| formula | symmetry | case | method | remark | result |
|---|---|---|---|---|---|
| Sr2AuSb | Fm-3m | - | LDA | doubtful: it includes the strain energy of another functional's geometry | E_form -0.9 eV/atom |
| cubic niobium ruthenium germanide (NbRu2Ge) | Fm-3m | in the HfRu2Ge lattice | PBEsol | - | calculated E_g 0.0 eV |
| rhombohedral Ge4PbSi3 | R3m | under biaxial strain of -2.25% in the (0001) plane | PET-MAD-S 1.6 (machine-learned potential) | without LO-TO splitting | maximum zone-center phonon frequency (no LO-TO splitting) 405 cm^-1 |
| Cs2Na3LiSbAs | Pm | - | PBEsol | - | effective mass of electrons 0.11 m_0 |
| tetragonal Ge2Hf2SSe | P4mm | - | HSE06 | - | calculated E_g 0.0 eV |
| cubic Hf6NiPt intermetallic | Pm-3 | - | MS1 | - | E_form -0.3 eV/atom |
| B2 CuPd | Pm-3m | - | PBEsol | - | density of states within about 0.4 eV of the Fermi energy 1.125 states/eV per atom; G_VRH 54.10 GPa; Hill Young's modulus E_H 148.1 GPa; C11 212.8 GPa; C12 176.2 GPa; C44 107.5 GPa |
| MgZn2C3N6 | C2/m | - | PET-OMat-S (machine-learned potential) | - | direction-averaged lattice contribution to the thermal conductivity at 300 K 3.197 W/(m·K); directionally averaged lattice thermal conductivity at 300 K without isotope scattering 3.207 W/(m·K) |